Calculated properties

crystal	symmetry	system	method	remark	formation energy per atom [eV/atom]	lab value
MgO₁₂PbSb₄	P-31m	-	SevenNet-l3i5 (machine-learned potential)	-	-1.57	-
Pb₃SSn₃Te₅	Pmmm	-	DFT-PBE	-	-0.34	-
CrO₈RuSr₄	Cmmm	-	PBE+U	-	-2.70	-
AlN₃Sc₂	P-3m1	ordered, space group P3m1, 17% unlike pairs	DFT-PBEsol	-	-1.77	-
Al₂BaHfO₆	P4/mmm	-	DFT-PBE	-	-2.83	-
C₂Ge₂Pb₅Sn	R3m	-	PET-MAD-S 1.6 (machine-learned potential)	-	0.87	-
LiO₂P	P4mm	-	DFT-PBE	doubtful: it includes the strain energy of another functional's geometry	-1.30	-
Zr3Co3GeSi2	P-6	-	SevenNet-l3i5 (machine-learned potential)	-	-0.79	-
NbSi₆TiV	P2	-	DFT (LDA)	doubtful: it includes the strain energy of another functional's geometry	-0.63	-
BP	P-6m2	-	DFT-PBEsol	-	0.78	BP (phase not stated): formation enthalpy -27.6 kcal/mol, or -0.598 eV/atom (298 K, crystalline, fluorine bomb calorimetry)
B₂InP₃	P-6m2	-	PBE+D3(BJ)	-	0.24	-
C₂Cd₂Co₃Fe₃	P4mm	-	DFT-PBEsol	-	0.08	-
Sn2BiTaO6	Pmm2	-	DFT (r2SCAN)	doubtful: it includes the strain energy of another functional's geometry	-1.80	-
HfZr2SiO8	I-4	-	DFT (LDA)	doubtful: it includes the strain energy of another functional's geometry	-3.79	-
W4GeSi7	Amm2	-	SCAN	doubtful: it includes the strain energy of another functional's geometry	-0.22	-
Hg2MgTe3	P3m1	-	PBE+D3(BJ)	-	-0.34	-